First-principles data

* α-cristobalite SiO2(101) with 4.9 single silanols per nm², O atom (in CH3O3S; bonded to S, and to Si of the surface) of the adsorbed product of the step OH* + MeSO3H → O3SMe* + H2O, coverage 0.61 per nm²: HSE06 ΔSCF on r2SCAN+rVV10 geometries (remark: its lab check passed, but had no case like this; the product may have lower forms) O 1s XPS binding energy referred to the vacuum level of the surface before adsorption and calibrated to a single measured peak 539.30 eV, binding energy offset of the oxygen 1s photoemission peak from the substrate's own peak 1.35 eV